Simulation summary

crystal & symmetry & system & method & result \\
\hline
zirconium palladium silicide (ZrPd2Si2) & #36 & neutral Si vacancy (5-fold site), 30-atom cell & HSE06 & density of states within about 0.4 eV of the Fermi energy 0.358 states/eV per atom \\
Ti3Mo2Co intermetallic & #123 & neutral Ti on the Co site, 24-atom cell & GGA-PBEsol & density of states within about 0.4 eV of the Fermi energy 1.137 states/eV per atom; maximum local spin moment 0.000 Bohr magnetons \\